tetragonal BaAl4 (I4/mmm, #139), -0.75% uniaxial strain parallel to [001] by DFT (PBEsol) → DOS near EF (about ±0.2 eV) 0.282 states/eV per atom, ΔE vs. the undeformed cell 0.398 meV per atom, uniaxial stress (tension positive) -0.700 GPa